Simulation summary

We ran PBEsol ΔSCF on HSE06 geometries on a Ga atom (bonded to 3 O at 1.79 to 1.83 Å and 1 F at 1.93 Å; bonded to the added F; 0.6 Å into the amorphous InGaZnO4 from the interface) at an O vacancy with added 2 F (charge 0; 2.4 Å into the amorphous Al2O3 from the interface) in a stack of amorphous Al2O3 on amorphous InGaZnO4 (remark: atoms' shifts narrowly missed their lab check; one small model of the interface) and found that its core-level Ga 2p binding-energy shift (relative to the same atom without the defect) is 0.42 eV, its initial-state part of the Ga 2p shift (relative to the same atom without the defect) is 0.34 eV and its final-state (screening) part of the Ga 2p shift (relative to the same atom without the defect) is 0.08 eV.
When a Ga atom (neighbours O at 1.80, 1.84 and 1.92 Å; H at 1.59 Å; nearest metal Ga at 2.79 Å; 1.59 Å from the defect) at an O vacancy holding one H (charge -1; as H on metal; the missing O was bonded to 1 In and 2 Ga; nearest metals Ga at 1.9 Å, In at 2.0 Å, Ga at 2.5 Å, Zn at 2.7 Å and In at 3.1 Å) in a-InGaZnO (In:Ga:Zn = 1:2:1) is calculated with HSE06 ΔSCF on r²SCAN geometries (remark: not checked against measurements; a learned potential made the glass; metals trap two of the electrons, and in HSE06 such forms are almost never as stable as charge +1; includes a lasting rearrangement of the glass; without the cell's charged background, about 0.2 eV higher per unit of positive charge), the core-level Ga 2p binding-energy shift (relative to its element's mean in the defect-free film) is 0.11 eV.
We ran HSE06 ΔSCF on r²SCAN geometries on a Ga atom (with a share of the trapped electrons; neighbours O at 1.86, 1.92 and 2.02 Å; nearest metal In at 2.68 Å; 2.37 Å from the defect) at interstitial H (charge -1; as a hydroxyl; nearest metals Ga at 2.3 Å, Ga at 2.4 Å, In at 2.8 Å, In at 3.0 Å and In at 3.1 Å) in amorphous indium-gallium oxide (3:1 In:Ga) (remark: not checked against measurements; a learned potential made the glass; it may ionize in a larger cell; metals trap two of the electrons, and in HSE06 such forms are almost never as stable as charge +1; without the cell's charged background, about 0.2 eV higher per unit of positive charge) and found that its core-level Ga 2p binding-energy shift (relative to its element's mean in the defect-free film) is -0.78 eV.
We ran HSE06 ΔSCF on r²SCAN geometries on a Ga atom (neighbours O at 1.83, 1.84 and 1.95 Å; H at 1.52 Å; nearest metal In at 3.11 Å; 1.52 Å from the defect) at an O vacancy holding two H (charge 0; as two H on metals; the missing O was bonded to 2 In and 2 Ga; nearest metals Ga at 2.2 Å, In at 2.3 Å, In at 2.4 Å, Ga at 2.5 Å and In at 3.4 Å) in a-InGaZnO (In:Ga:Zn = 2:3:1) (remark: not checked against measurements; a learned potential made the glass) and found that its core-level Ga 2p binding-energy shift (relative to its element's mean in the defect-free film) is -0.10 eV.
When a Ga atom (neighbours O at 1.80, 1.84, 1.88 and 1.90 Å; nearest metal Zn at 3.11 Å) in amorphous Ga-Zn oxide (Ga:Zn = 1:2) (defect-free, quenched sample 5) is calculated with HSE06 ΔSCF on r²SCAN geometries (remark: not checked against measurements; a learned potential made the glass), the core-level Ga 2p binding-energy shift (relative to its element's mean in the defect-free film) is -0.20 eV.
We ran HSE06 ΔSCF on r²SCAN geometries on a Ga atom (with a share of the trapped electrons; neighbours O at 1.89, 1.91 and 1.92 Å; nearest metal Zn at 2.45 Å; 3.36 Å from the defect) at interstitial H (charge -1; as a hydroxyl; nearest metals Zn at 2.5 Å, Zn at 2.6 Å, Ga at 2.7 Å, In at 2.9 Å and Zn at 3.0 Å) in amorphous In-Ga-Zn oxide (In:Ga:Zn = 1:1:2) (remark: not checked against measurements; a learned potential made the glass; metals trap two of the electrons, and in HSE06 such forms are almost never as stable as charge +1; includes a lasting rearrangement of the glass; without the cell's charged background, about 0.2 eV higher per unit of positive charge) and found that its core-level Ga 2p binding-energy shift (relative to its element's mean in the defect-free film) is -0.70 eV.
When a Ga atom (with a share of the trapped electrons; neighbours O at 1.85, 2.00 and 2.00 Å; nearest metal Ga at 2.47 Å; 1.76 Å from the defect) at an O vacancy with one H 3.5 Å away (charge -1; as H on metal; the missing O was bonded to 2 Ga and 1 Zn; the metals nearest to the vacant site are Ga at 1.3 Å, Ga at 1.8 Å, Zn at 2.1 Å, Ga at 3.2 Å and Ga at 3.5 Å) in amorphous gallium-zinc oxide (2:1 Ga:Zn) is calculated with LAK ΔSCF on r²SCAN geometries (remark: not checked against measurements; a learned potential made the glass; metals trap two of the electrons; without the cell's charged background, about 0.2 eV higher per unit of positive charge), the core-level Ga 2p binding-energy shift (relative to its element's mean in the defect-free film) is -0.41 eV.
When a Ga atom (with a share of the trapped electrons; neighbours O at 1.80, 1.92 and 2.10 Å; nearest metal Ga at 2.45 Å; 1.82 Å from the defect) at an O vacancy holding one H (charge -1; as H on metal; the missing O was bonded to 1 In and 2 Ga; nearest metals Ga at 1.3 Å, Ga at 1.8 Å, In at 2.4 Å, Ga at 3.1 Å and Ga at 3.6 Å) in amorphous In-Ga oxide (In:Ga = 1:5) is calculated with r²SCAN ΔSCF (remark: not checked against measurements; a learned potential made the glass; the structure isn't a minimum in HSE06; it may ionize in a larger cell; metals trap two of the electrons, and in HSE06 such forms are almost never as stable as charge +1; without the cell's charged background, about 0.2 eV higher per unit of positive charge), the core-level Ga 2p binding-energy shift (relative to its element's mean in the defect-free film) is -1.51 eV.
We ran r²SCAN ΔSCF on a Ga atom (neighbours O at 1.82, 1.87 and 1.92 Å; H at 1.62 Å; nearest metal In at 2.96 Å; 1.62 Å from the defect) at an O vacancy holding one H (charge +1; as H on metal; the missing O was bonded to 3 In and 1 Ga; nearest metals Ga at 1.7 Å, In at 2.4 Å, In at 2.4 Å, In at 2.8 Å and Zn at 3.5 Å) in a-InGaZnO (In:Ga:Zn = 5:1:6) (remark: not checked against measurements; a learned potential made the glass; without the cell's charged background, about 0.2 eV higher per unit of positive charge) and found that its core-level Ga 2p binding-energy shift (relative to its element's mean in the defect-free film) is -0.08 eV.
When a Sb-on-Ga antisite (SbGa) in cubic GaSb (charge +2, atom: Ga with 4 Sb at 2.64 to 2.68 Å, 4.4 Å from the defect) is calculated with PBEsol ΔSCF on r²SCAN geometries (remark: such values missed their lab check, which had only other elements; one k-point can split like atoms by about 0.3 eV), the core-level Ga 2p binding-energy shift (relative to the perfect crystal) is 0.40 eV.
When a H–O defect pair (H_{i}–O_{P}) in zinc-blende GaP (F-43m, no. 216) (charge +2, atom: Ga with 1 O at 2.06 Å and 3 P at 2.32 to 2.38 Å, 2.1 Å from the defect) is calculated with PBEsol ΔSCF on r²SCAN geometries (remark: such values missed their lab check, which had only other elements; one k-point can split like atoms by about 0.3 eV), the core-level Ga 2p binding-energy shift (relative to the perfect crystal) is 0.91 eV.
When an O–Hf defect pair (O_{i}–Hf_{Ga}) in β-Ga2O3 (C2/m, no. 12) (charge -1, on the Ga site with 6 O at 1.94 to 2.07 Å, atom: Ga with 5 O at 1.89 to 1.91 Å, 1.9 Å from the defect) is calculated with PBEsol ΔSCF on r²SCAN geometries (remark: such values missed their lab check, which had only other elements), the core-level Ga 2p binding-energy shift (relative to the same site in the perfect crystal) is -0.93 eV and the core-level Ga 2p binding-energy shift (relative to the mean over Ga's sites in the perfect crystal) is -0.87 eV.